Calculated properties

amorphous InGaZnO4 generated with a cooling rate of 270 K/ps, Ga atom (with a share of the trapped electrons; neighbours O at 1.83, 1.86 and 1.89 Å; nearest metal In at 2.63 Å; 3.99 Å from the defect) at interstitial H (charge -1; as a hydroxyl; nearest metals Ga at 2.2 Å, Ga at 2.3 Å, Ga at 2.6 Å, Zn at 2.7 Å and Ga at 2.8 Å)
functional: r²SCAN
remark: such values missed their lab check; a learned potential made the glass; metals trap two of the electrons, and in HSE06 such forms are almost never as stable as charge +1; includes a lasting rearrangement of the glass; the sign means little, as η is near 1
C_Q(⁷¹Ga): 9.1 MHz
EFG asymmetry parameter η: 0.96